crystal, space group, functional, remark, result
EuMg2, P63/mmc, r2SCAN, the magnetic order is undecided, site magnetic moment (max.) 7.05 μ_B; Js 0.00 T; magnitude of the spin polarization at the Fermi level 0.0 %; magnetic energy difference ΔE = E_other − EFM (lowest-energy other order) -2 meV per magnetic atom
SrHCl, "P4/nmm, #129", "an estimate of Eu²⁺'s light (r2SCAN+U ΔSCF and a learned potential's force constants, scaled to measurement)", -, predicted 5d → 4f emission energy Eem of Eu²⁺ 2.44 eV